formula; symmetry; case; method; remark; result
monoclinic Cd5BeS3Te3; Cm; -; r2SCAN; -; "strong-absorption onset (α = 10 μm⁻¹) 2.894 eV; reflectance at 589 nm 22.98 %; 589 nm refractive index 2.830; k at 589 nm 0.172; 193 nm refractive index 1.912; k at 193 nm 2.030"
cubic Co3CuO; Pm-3m; -; SevenNet-0 (machine-learned potential); -; average volume per atom 11 Å³ per atom
GaBP2; P3m1; (11-20) surface, 8.7 Å film; PBEsol; -; surface energy γ 0.5 J/m2
tetragonal CaTaNO2(1 0 0); I4/mcm; 5.4 Å slab; HSE06; -; "⟨dNN⟩ 1.997 Å; distance between the top and bottom atomic planes of the slab 4.544 Å; separation of the closest pair of atoms 1.841 Å"
triclinic In5Ga3Te2Se6; P1; Bi_Se center (site 3 of 6), 1/12 substitution; optB88-vdW; doubtful: it includes the strain energy of another functional's geometry; substitutional energy 1.8 eV
monoclinic Hf2ZrPt2Se10; Cm; -; r²SCAN+D3(BJ); -; formation energy from the elements -1.1 eV/atom
triclinic Pt4Cu5Ge; P-1; -; PBEsol; -; density of electronic states g(E) within roughly 0.4 eV on either side of the Fermi level 0.350 states/eV per atom
monoclinic BaAg3Sb2; C2/m; -; mBEEF; -; computed VBM–CBM gap 0.0 eV
trigonal PtAg(10-10); P-3m1; 9.6 Å slab; r2SCAN; -; "⟨dNN⟩ 2.735 Å; distance between the top and bottom atomic planes of the slab 8.448 Å; separation of the closest pair of atoms 2.677 Å"
LaIrSiN; P4/nmm; bismuth incorporated on the iridium sublattice, 1/8 substitution; r2SCAN; -; density of electronic states g(E) within roughly 0.4 eV on either side of the Fermi level 0.334 states/eV per atom
YTaN2O; Pmc21; -; HSE06; -; average volume per atom 13 Å³ per atom
monoclinic Na2HgF4(0 0 1); C2/m; 5.1 Å slab; PBEsol; -; surface energy γ 0.2 J/m2